DFT results

Within HSE06 hybrid DFT, an Au_Cu center (5-fold site) in Sr2AgCu3P4 (C222, No. 21) (1-in-9 replacement) is found to have an electronic density of states near the Fermi level (within about 0.4 eV) of 0.247 states/eV per atom. Within r2SCAN meta-GGA, a neutral O interstitial in TaSn2 (P3112) (27-atom cell) is found to have an electronic density of states near the Fermi level (within about 0.4 eV) of 0.379 states/eV per atom. Within r2SCAN meta-GGA, NaBaNb2O6 (P4/mmm) is found to have an electronic density of states near the Fermi level (within about 0.4 eV) of 0.178 states/eV per atom. A Cu_i^0 center in Rb2OsF6 (P-3m1, No. 164) (supercell of 27 atoms) was studied in MS-B86bl, where its electronic density of states near the Fermi level (within about 0.4 eV) equals 0.363 states/eV per atom, its spin polarization near E_F equals -90.39 %, its total spin magnetic moment of the cell equals 5 μ_B and its maximum spin magnetic moment on a single atom equals 1.570 μ_B. Pt2S3Te (Pm, No. 6) was studied in rev-vdW-DF2, where its electronic density of states near the Fermi level (within about 0.4 eV) equals 0.258 states/eV per atom. Within HSE06 hybrid DFT, a neutral B-on-Rh antisite (site 3 of 4) in Rh4Cu2B3 (Amm2) (36-atom cell) is found to have an electronic density of states near the Fermi level (within about 0.4 eV) of 0.225 states/eV per atom. BaAg3In4 (P4/mmm, No. 123) was studied in r2SCAN+SOC, where its electronic density of states near the Fermi level (within about 0.4 eV) equals 0.425 states/eV per atom. A Hf_Al^0 center (next to 8 Al and 4 Hf) in HfCr2Al5 (C2/m, No. 12) (supercell of 32 atoms) was studied in r2SCAN meta-GGA, where its electronic density of states near the Fermi level (within about 0.4 eV) equals 0.640 states/eV per atom. A V_Fe^0 center (site 1 of 2) in Ba2LaFe3O9 (P-3m1, No. 164) (supercell of 45 atoms) was studied in vdW-DF-C09, where its electronic density of states near the Fermi level (within about 0.4 eV) equals 0.239 states/eV per atom, its spin polarization near E_F equals -24.31 %, its total spin magnetic moment of the cell equals 27.24 μ_B and its maximum spin magnetic moment on a single atom equals 3.049 μ_B. A Nb_Al center in MoSi2-type Cr2Al (1-in-9 replacement) was studied in optB88-vdW, where its electronic density of states near the Fermi level (within about 0.4 eV) equals 0.773 states/eV per atom. Within r2SCAN meta-GGA, a sheet of In2GaV3C3Ge3 is found to have an electronic density of states near the Fermi level (within about 0.4 eV) of 0.484 states/eV per atom. Within HSE06 hybrid DFT, a Ru_Ir center in Sc2IrAg (P4/mmm, No. 123) (1-in-8 replacement) is found to have an electronic density of states near the Fermi level (within about 0.4 eV) of 0.448 states/eV per atom.